DFT results

We ran SevenNet-l3i5+D3(BJ) (machine-learned potential) on tetragonal ordered Sr0.8Ba0.2S in I4/mmm, no. 139 and found that its Voigt–Reuss–Hill shear modulus is 25.79 GPa, its Young's modulus E in the Hill approximation is 65.80 GPa, its stiffness matrix element C11 is 80.81 GPa, its stiffness matrix element C12 is 44.82 GPa, its stiffness matrix element C13 is 20.50 GPa and its stiffness matrix element C33 is 107.0 GPa.
When monoclinic Y2LuF3Br6 in C2/m, no. 12 is calculated with HSE06+D3(BJ), the Voigt–Reuss–Hill shear modulus is 17.10 GPa, the Young's modulus E in the Hill approximation is 42.35 GPa, the highest Γ-point phonon frequency of the simulation cell is 517.6 1/cm, the mixing enthalpy with respect to Immm YFBr2 and Immm LuFBr2 is 0.055 meV per atom and the Poisson's ratio (Hill) is 0.239.
When monoclinic Ga2ScAsS3 in Cm, no. 8 is calculated with SevenNet-0 (machine-learned potential), the Voigt–Reuss–Hill shear modulus is 11.94 GPa, the Young's modulus E in the Hill approximation is 31.41 GPa, the Poisson's ratio (Hill) is 0.315, the isotropic aggregate VP is 3.621 km/s, the speed of sound (shear waves, polycrystal) is 1.882 km/s and the Debye temperature derived from elastic moduli is 214.4 K.
When monoclinic Cs2Li2PtO4 in C2/m, no. 12 is calculated with SevenNet-0 (machine-learned potential), the Voigt–Reuss–Hill shear modulus is 24.74 GPa, the Young's modulus E in the Hill approximation is 64.88 GPa, the Poisson's ratio (Hill) is 0.311, the isotropic aggregate VP is 3.689 km/s, the speed of sound (shear waves, polycrystal) is 1.931 km/s and the Debye temperature derived from elastic moduli is 260.9 K.
We ran optB88-vdW on orthorhombic Rb2Ag2TiSe4 in C222, no. 21 and found that its Voigt–Reuss–Hill shear modulus is 11.81 GPa, its Young's modulus E in the Hill approximation is 30.53 GPa, its Poisson's ratio (Hill) is 0.293, its isotropic aggregate VP is 2.928 km/s, its speed of sound (shear waves, polycrystal) is 1.585 km/s and its Debye temperature derived from elastic moduli is 170.5 K.
When ZrTeH2 in R3m is calculated with PBEsol, the Voigt–Reuss–Hill shear modulus is 60.90 GPa, the Young's modulus E in the Hill approximation is 150.3 GPa, the stiffness matrix element C11 is 207.9 GPa, the stiffness matrix element C12 is 49.49 GPa, the stiffness matrix element C13 is 33.30 GPa and the stiffness matrix element C33 is 200.9 GPa.
When cubic KLiSO4 (lithium potassium sulphate) in F-43m, no. 216 is calculated with vdW-DF2, the Voigt–Reuss–Hill shear modulus is 12.48 GPa, the Young's modulus E in the Hill approximation is 34.21 GPa, the stiffness matrix element C11 is 49.58 GPa, the stiffness matrix element C12 is 41.38 GPa and the stiffness matrix element C44 is 25.14 GPa.
We ran PBEsol on cubic NaLuRuH6 in F-43m, no. 216 and found that its Voigt–Reuss–Hill shear modulus is 52.23 GPa, its Young's modulus E in the Hill approximation is 127.2 GPa, its stiffness matrix element C11 is 145.8 GPa, its stiffness matrix element C12 is 39.60 GPa and its stiffness matrix element C44 is 51.67 GPa.
We ran MACE-MPA-0+D3(BJ) (machine-learned potential) on trigonal SrCaNI in P-3m1, no. 164 and found that its Voigt–Reuss–Hill shear modulus is 31.72 GPa, its Young's modulus E in the Hill approximation is 79.59 GPa, its stiffness matrix element C11 is 103.0 GPa, its stiffness matrix element C12 is 37.45 GPa, its stiffness matrix element C13 is 26.81 GPa and its stiffness matrix element C33 is 98.95 GPa.
When InGa3Al4P8 in R3m is calculated with MACE-MPA-0 (machine-learned potential), the Voigt–Reuss–Hill shear modulus is 40.82 GPa, the Young's modulus E in the Hill approximation is 105.7 GPa, the stiffness matrix element C11 is 150.2 GPa, the stiffness matrix element C12 is 59.85 GPa, the stiffness matrix element C13 is 48.33 GPa and the stiffness matrix element C33 is 158.7 GPa.
We ran MACE-MPA-0 (machine-learned potential) on cubic Ba2AlBiO6 in Fm-3m, no. 225 and found that its Voigt–Reuss–Hill shear modulus is 68.08 GPa, its Young's modulus E in the Hill approximation is 172.2 GPa, its stiffness matrix element C11 is 186.5 GPa, its stiffness matrix element C12 is 89.49 GPa, its stiffness matrix element C44 is 85.43 GPa and its Poisson's ratio (Hill) is 0.265.
We ran r2SCAN on trigonal Sc2AlN3 in P-3m1, no. 164 and found that its Voigt–Reuss–Hill shear modulus is 158.9 GPa, its Young's modulus E in the Hill approximation is 386.8 GPa, its stiffness matrix element C11 is 457.0 GPa, its stiffness matrix element C12 is 129.2 GPa and its stiffness matrix element C13 is 93.53 GPa.
We ran PET-OMat-S (machine-learned potential) on orthorhombic Ta5Zr in Cmmm, no. 65 and found that its Voigt–Reuss–Hill shear modulus is 30.63 GPa, its Young's modulus E in the Hill approximation is 86.24 GPa, its Poisson's ratio (Hill) is 0.408, its isotropic aggregate VP is 3.683 km/s, its speed of sound (shear waves, polycrystal) is 1.452 km/s and its Debye temperature derived from elastic moduli is 183.7 K.
When orthorhombic Cs2CaI3Cl in Immm, no. 71 is calculated with LDA, the Voigt–Reuss–Hill shear modulus is 5.71 GPa, the Young's modulus E in the Hill approximation is 15.57 GPa, the highest Γ-point phonon frequency of the simulation cell is 298.4 1/cm, the Poisson's ratio (Hill) is 0.362, the isotropic aggregate VP is 2.546 km/s and the speed of sound (shear waves, polycrystal) is 1.185 km/s.
When CrCu2ScN in P4/mmm is calculated with r2SCAN (remark: doubtful), the Voigt–Reuss–Hill shear modulus is 39.85 GPa, the Young's modulus E in the Hill approximation is 107.9 GPa, the highest Γ-point phonon frequency of the simulation cell is 609.9 1/cm, the Poisson's ratio (Hill) is 0.354, the isotropic aggregate VP is 5.406 km/s and the speed of sound (shear waves, polycrystal) is 2.571 km/s.
When Ba3AlO5 in I4/mcm is calculated with MACE-MPA-0 (machine-learned potential), the Voigt–Reuss–Hill shear modulus is 16.82 GPa, the Young's modulus E in the Hill approximation is 46.58 GPa, the stiffness matrix element C11 is 98.47 GPa, the stiffness matrix element C12 is 54.70 GPa, the stiffness matrix element C13 is 49.72 GPa and the stiffness matrix element C33 is 102.1 GPa.